With DFT-PBEsol, we obtain for random substitution of iridium by magnesium in Ir (Fm-3m, no. 225) (c = 5.8/100 per lattice site) a root-mean-square displacement of atoms from their ideal lattice positions of 0.02 Å and an ε₁,max over all cells, relative to the perfect crystal at equal volume, ±2 points of 0.1 %.